Calculated properties

[r²SCAN] Mg at the Σ13 (431)[-111] symmetric tilt grain boundary in bcc Mo, substituting on the most open Mo site, one solute atom per 1.01 nm² (remark: this method missed its lab check): segregation energy from a substitutional site in bulk Mo (negative if bound) = -0.44 eV